First-principles data

We ran PET-OMat-S (machine-learned potential) on Cu2B2S2TeSe (space group #5) and found that its polycrystalline transverse sound velocity is 2.932 km s⁻¹ and its Debye temperature derived from elastic moduli is 380.9 K.
When Fe3CoPtNi5 (space group Pm) is calculated with EAM (force field), the polycrystalline transverse sound velocity is 2.374 km s⁻¹ and the Debye temperature derived from elastic moduli is 353.8 K.